Computed values

Q: What does r2SCAN+rVV10//rev-vdW-DF2 give for the reaction Si3H8* + I* → SiH3SiH2SiH2* + HI* on Si-terminated ZrSi2(021) (axes c < a < b) (remark: the same calculation in rev-vdW-DF2 missed its lab check; a pose with a barely broken bond is lower; the barrier may be too low, as DFT didn't follow the whole path)?
A: The activation barrier from reactants adsorbed at infinite separation is 1.59 eV.

Q: What does rev-vdW-DF2 give for Ni(tmeda)Cl2* + Al(CH3)2* → Ni(tmeda)Cl* + Al(CH3)2Cl* on the Al/Ni-terminated NiAl(110) surface (tmeda: tetramethylethylenediamine) (remark: this method missed its lab check; only an estimate, as no saddle converged; further bonds break past the saddle)?
A: The activation barrier from reactants adsorbed at infinite separation is 0.03 eV.

Q: What does rev-vdW-DF2 give for the reaction Ru(C6H6)(tmm)* + O* → Ru(CH2C(CH)CH2)(C6H6)* + OH* on Ru(0001) (tmm: trimethylenemethane) (remark: this method missed its lab check)?
A: The activation barrier from reactants adsorbed at infinite separation is 1.49 eV.

Task: estimate the r2SCAN+rVV10//rev-vdW-DF2 result for the reaction MoO2Br2* + Si* → MoO2Br* + SiBr* on Si-terminated hexagonal MoSi2(10-11) (remark: the same calculation in rev-vdW-DF2 missed its lab check).
Answer: activation barrier from reactants adsorbed at infinite separation 1.07 eV

Task: estimate the r2SCAN+rVV10//rev-vdW-DF2 result for the reaction H2* + Cl* → HCl* + H* on Al-terminated θ-CuAl2(001) (remark: the same calculation in rev-vdW-DF2 missed its lab check; the top lies below the separated reactants or products).
Answer: activation barrier from reactants adsorbed at infinite separation 1.33 eV

Q: What does RPBE//rev-vdW-DF2 give for the reaction TiCl4* + AlH2* → AlH2Cl* + TiCl3* on Al-terminated Al3Ti(110)?
A: The activation barrier from reactants adsorbed at infinite separation is 0.34 eV.

Q: What does rev-vdW-DF2 give for the reaction Cu(Me-amd)* + H* → Cu* + HMe-amd* on Cu(111) (HMe-amd: N,N'-dimethylacetamidine, Me-amd: N,N'-dimethylacetamidinate) (remark: this method missed its lab check; the saddle is only one stage's, and another may be higher; DFT didn't follow the whole path)?
A: The activation barrier from reactants adsorbed at infinite separation is 0.77 eV.

Task: estimate the r2SCAN+rVV10//rev-vdW-DF2 result for Al(CH3)2BrCl* + TiBr3* -> Ti(CH3)Br3* + Al(CH3)BrCl* on γ-TiAl(110) with Al termination (remark: the same calculation in rev-vdW-DF2 missed its lab check; the energy of spin polarization is rev-vdW-DF2's; only an estimate, as no saddle converged; the slab's lower magnetic state isn't used; further bonds break past the saddle).
Answer: activation barrier from reactants adsorbed at infinite separation 0.77 eV

Q: What does RPBE//rev-vdW-DF2 give for the reaction BH3* + F* → BH2* + HF* on W(110)?
A: The activation barrier from reactants adsorbed at infinite separation is 1.61 eV.

Task: estimate the rev-vdW-DF2 result for the step WBr5* + Si* → WBr4* + SiBr* on the Si-terminated (112) facet of the tetragonal phase of WSi2 (remark: this method missed its lab check; further bonds break past the saddle).
Answer: activation barrier from reactants adsorbed at infinite separation 0.85 eV

Q: What does RPBE//rev-vdW-DF2 give for the reaction CCHC(C)O* + O* → CCC(C)O* + OH* on Mo(321)?
A: The activation barrier from reactants adsorbed at infinite separation is 1.87 eV.

Q: What does rev-vdW-DF2 give for the reaction Mo(N(CH3)2)* + H* → Mo* + HN(CH3)2* on Mo/N-terminated β-Mo2N(001) (remark: this method missed its lab check; the saddle is only one stage's, and another may be higher; DFT didn't follow the whole path)?
A: The activation barrier from reactants adsorbed at infinite separation is 1.29 eV.

Task: estimate the r2SCAN+rVV10//rev-vdW-DF2 result for the reaction cyclo[CH(O)CHCH2CH2CHCH]* + O* → cyclo[CH(O)CHCH2CHCHCH]* + OH* on Ir(211) (remark: the same calculation in rev-vdW-DF2 missed its lab check).
Answer: activation barrier from reactants adsorbed at infinite separation 1.35 eV

Q: What does RPBE//rev-vdW-DF2 give for NH3(a) + I(a) → NH2(a) + HI(a) on NbSi2(10-12) (Si-terminated)?
A: The activation barrier from reactants adsorbed at infinite separation is 1.44 eV.

Q: What does rev-vdW-DF2 give for the reaction of adsorbed RhCl(CO)2 with adsorbed AlH2 to form adsorbed Rh(CO)2 and AlH2Cl on Rh(111) (remark: this method missed its lab check; a bond is so stretched that an adsorbate may be little more than its pieces; the barrier may be far too high, as the path may not begin at the reactant's lowest pose; only an estimate, as no saddle converged; further bonds break past the saddle)?
A: The activation barrier from reactants adsorbed at infinite separation is 0.53 eV.

Q: What does r2SCAN+rVV10//rev-vdW-DF2 give for TaCl* + H* → Ta* + HCl* on TaSi2 (10-12), Si-terminated surface (remark: the same calculation in rev-vdW-DF2 missed its lab check)?
A: The activation barrier from reactants adsorbed at infinite separation is 3.30 eV.